DFT results

## Mg2VO3 (Ibam, no. 72)
r2SCAN+U results
modulus of rigidity (G): 123 GPa
modulus of elasticity in tension: 298 GPa

## B5O3N3 (Pmmn, no. 59)
DFT-r2SCAN results
modulus of rigidity (G): 63 GPa
modulus of elasticity in tension: 155 GPa

## SrY2Te4 (C2/m, no. 12)
DFT-r2SCAN results
modulus of rigidity (G): 19 GPa
modulus of elasticity in tension: 47 GPa

## V2Ni3Si (P63/mmc)
DFT-r2SCAN results
modulus of rigidity (G): 121 GPa
modulus of elasticity in tension: 306 GPa

## GaAlTa2O8 (I-4, no. 82)
DFT-r2SCAN results
modulus of rigidity (G): 86.8 GPa
modulus of elasticity in tension: 234 GPa

## V2Tc8Mn6Ru8AlSi7 (Fm-3m)
DFT-r2SCAN results
modulus of rigidity (G): 145 GPa
modulus of elasticity in tension: 366 GPa

## LiSnPS (Pca2_1, no. 29)
DFT-r2SCAN results
modulus of rigidity (G): 21 GPa
modulus of elasticity in tension: 53 GPa